DFT results

amorphous InGaZnO4 of low density (5.53 g/cm³), O atom (neighbours Ga at 1.85 Å (which has 3 O), Zn at 1.94 Å (4 O), In at 2.12 Å (6 O); 2.89 Å from the defect) at an O vacancy (charge 0; the missing O was bonded to 1 In, 1 Ga and 1 Zn; nearest metals Ga at 1.6 Å, In at 1.8 Å, Zn at 1.9 Å, Zn at 3.1 Å and Zn at 3.1 Å) by LAK on r2SCAN geometries (remark: such values missed their lab check; a learned potential made the glass; includes a lasting rearrangement of the glass; the sign means little, as η is near 1) -> nuclear quadrupole coupling constant C_Q of ¹⁷O 4.09 MHz, η (EFG) 0.86